{"formula": "KBaVF6", "sg": "P3m1", "xc": "PBEsol+DMFT", "largest lasting moment of a d shell in the paramagnet [μB]": 1.964, "largest instantaneous moment of a d shell [μB]": 2.081}
{"formula": "CoV2S4", "sg": "C2/m", "xc": "PBEsol+DMFT", "largest lasting moment of a d shell in the paramagnet [μB]": 0.356, "largest instantaneous moment of a d shell [μB]": 1.850, "mass enhancement of the quasiparticles": 1.467}
{"formula": "intermetallic Tb2CoGa8", "sg": "P4/mmm", "xc": "PBEsol+DMFT", "remark": "not the ground state", "largest lasting moment of a d shell in the paramagnet [μB]": 0.080, "largest instantaneous moment of a d shell [μB]": 1.353}
{"formula": "TiCrIr6", "sg": "P-6m2", "xc": "PBEsol+DMFT", "largest lasting moment of a d shell in the paramagnet [μB]": 0.325, "largest instantaneous moment of a d shell [μB]": 2.072}
{"formula": "intermetallic TaWCr2", "sg": "Fm-3m", "xc": "PBEsol+DMFT", "largest lasting moment of a d shell in the paramagnet [μB]": 0.149, "largest instantaneous moment of a d shell [μB]": 1.855, "mass enhancement of the quasiparticles": 1.177}
{"formula": "intermetallic Y2MnPt3Al4", "sg": "P-4m2", "case": "V_Pt^0 center (5-fold site), calculated in a cell of 30 atoms", "xc": "PBEsol+DMFT", "largest lasting moment of a d shell in the paramagnet [μB]": 3.229, "largest instantaneous moment of a d shell [μB]": 3.438}
{"formula": "LaFe2Si", "sg": "R3m", "case": "neutral Fe vacancy (site 2 of 2), 32-atom cell", "xc": "PBEsol+DMFT", "largest lasting moment of a d shell in the paramagnet [μB]": 2.022, "largest instantaneous moment of a d shell [μB]": 2.446}
{"formula": "L12 TaRh3", "sg": "Pm-3m", "xc": "PBEsol+DMFT", "largest lasting moment of a d shell in the paramagnet [μB]": 0.048, "largest instantaneous moment of a d shell [μB]": 1.262}
{"formula": "FePt3", "sg": "P63/mmc", "xc": "PBEsol+DMFT", "largest lasting moment of a d shell in the paramagnet [μB]": 2.891, "largest instantaneous moment of a d shell [μB]": 3.036}
{"formula": "Nb2WCN2", "sg": "P-6m2", "case": "S_N center, 1/8 substitution", "xc": "PBEsol+DMFT", "largest lasting moment of a d shell in the paramagnet [μB]": 0.071, "largest instantaneous moment of a d shell [μB]": 1.634}
{"formula": "cubic BaNbO3", "case": "Na_Nb center, 1/8 substitution", "xc": "PBEsol+DMFT", "largest lasting moment of a d shell in the paramagnet [μB]": 0.183, "largest instantaneous moment of a d shell [μB]": 1.434}
{"formula": "VPt3", "sg": "Pm-3m", "case": "Re substituting for Pt, 1 in 24", "xc": "PBEsol+DMFT", "largest lasting moment of a d shell in the paramagnet [μB]": 1.354, "largest instantaneous moment of a d shell [μB]": 2.217}
{"formula": "AlB2-type TiB2", "sg": "P6/mmm", "xc": "PBEsol+DMFT", "largest lasting moment of a d shell in the paramagnet [μB]": 0.000, "largest instantaneous moment of a d shell [μB]": 1.552}
{"formula": "TaV3O10", "sg": "P-4m2", "case": "N substituting for O (next to 1 V), 5% N", "xc": "PBEsol+DMFT", "largest lasting moment of a d shell in the paramagnet [μB]": 0.466, "largest instantaneous moment of a d shell [μB]": 1.537}
{"formula": "niobium cobalt carbide NbCo3C4", "sg": "Pm-3m", "xc": "PBEsol+DMFT", "largest lasting moment of a d shell in the paramagnet [μB]": 0.069, "largest instantaneous moment of a d shell [μB]": 1.594, "mass enhancement of the quasiparticles": 1.188}
{"formula": "intermetallic Fe14CoNi", "sg": "I4/mmm", "xc": "PBEsol+DMFT", "largest lasting moment of a d shell in the paramagnet [μB]": 1.840, "largest instantaneous moment of a d shell [μB]": 2.372}